* cubic nickel monoaluminide [Pm-3m], under equibiaxial tensile strain in the (111) plane, relaxed along the normal: r²SCAN separation of the nickel–aluminum neighbours most extended by the load when biaxially strained by 0% 2.477 Å, separation of the nickel–aluminum neighbours most extended by the load when biaxially strained by 0.8% 2.494 Å, separation of the nickel–aluminum neighbours most extended by the load when biaxially strained by 2% 2.519 Å, separation of the nickel–aluminum neighbours most extended by the load when biaxially strained by 4% 2.561 Å, separation of the nickel–aluminum neighbours most extended by the load when biaxially strained by 6% 2.604 Å, separation of the nickel–aluminum neighbours most extended by the load when biaxially strained by 8% 2.647 Å